formula, system, method, Hirshfeld charge of the tin atom [e], Hirshfeld charge of the bromine atom [e], least positive iodine partial atomic charge (Hirshfeld) [e], most positive stockholder (Hirshfeld) charge of any I atom [e], unpaired spin population on tin from Hirshfeld analysis, unpaired spin population on bromine from Hirshfeld analysis
gaseous SnBrI3⁻, "doublet, anion of: bromotriiodotin", ωB97X-D3(BJ), 0.22, -0.29, -0.31, -0.30, 0.22, 0.07